First-principles data

With BEEF-vdW on rev-vdW-DF2 geometries, we obtain for an ordered monolayer of the amine C8H19N (R-NH2 → RNH2*, R = octyl) on bare Cu(100) surface (3.94 molecules per nm², 1 per cell) (remark: this kind of calculation missed its lab check; such changes were mostly too negative) a work function shift relative to the uncoated surface of -2.33 eV.